orthorhombic lanthanum yttrium oxide in Pnma, no. 62 / GGA-PBE / E_f -3.46 eV atom⁻¹
monoclinic chloryl fluoride in Cm, no. 8 / r2SCAN+rVV10 / E_f -0.30 eV atom⁻¹
monoclinic molybdenum trichloride in C2/m, no. 12 / HSE / E_f -1.14 eV atom⁻¹; vs experimental value: MoCl3 (phase not stated): formation enthalpy -387 kJ/mol (298 K)
orthorhombic BiCuS₂ in Pnma, no. 62 / r2SCAN+rVV10 / E_f -0.37 eV atom⁻¹; vs experimental value: formation enthalpy -138.2 kJ/mol (298 K, EMF)
cubic LaMoZn₁₂ in Fm-3c, no. 226 / r²SCAN / E_f -0.06 eV atom⁻¹
monoclinic ordered EuI₁.₅Br₀.₅ in P2₁/m, no. 11 / r2SCAN+rVV10 / E_f -1.98 eV atom⁻¹
orthorhombic RaSr₂Cl₆ in Immm, no. 71 / r2SCAN+rVV10 / E_f -2.92 eV atom⁻¹
monoclinic Rb₂PdAu₂(CN)₄ in C2/c, no. 15 / r2SCANh / E_f 0.01 eV atom⁻¹
monoclinic Cs₄FeCr₂F₁₂ in C2/m, no. 12 / r2SCAN+U / E_f -3.00 eV atom⁻¹
ZrTe3I2O18 in P-3 / r²SCAN / E_f -0.95 eV atom⁻¹
Rb5Co2F12 in P4/m / r2SCAN+U / E_f -2.60 eV atom⁻¹
trigonal NaSnC₆ in P-3m1, no. 164 / r2SCAN+rVV10 / E_f -0.05 eV atom⁻¹
tetragonal Li₂Sc₃Pd₃ in P4mm, no. 99 / GGA-PBE / E_f -0.62 eV atom⁻¹
K2PbP4O12 in I4/mcm, no spin / r²SCAN / E_f -2.31 eV atom⁻¹
Sr2PtH6 in Cmce / GGA-PBEsol / E_f -0.64 eV atom⁻¹
LaTi2Ge2 in I4/mmm / r2SCAN+rVV10 / E_f -0.79 eV atom⁻¹
trigonal FeHfCl₆ in P-31c, no. 163 / r2SCAN+U+rVV10 / E_f -1.77 eV atom⁻¹
tetragonal Ni₄BP in P4/mmm, no. 123 / r²SCAN / E_f -0.37 eV atom⁻¹
GdAu2 in Fddd / r²SCAN / E_f -0.82 eV atom⁻¹
LuAu in Pnma / r²SCAN / E_f -0.92 eV atom⁻¹
monoclinic KAuI₃ in P2₁/c, no. 14 / r2SCAN+rVV10 / E_f -0.73 eV atom⁻¹
LaMg8Zn in C2/m, no spin / r²SCAN / E_f -0.01 eV atom⁻¹
cubic NbV in Fd-3m, no. 227 / GGA-PBE / E_f 0.08 eV atom⁻¹
tetragonal ZrOTe in P4/nmm, no. 129 / r²SCAN / E_f -2.37 eV atom⁻¹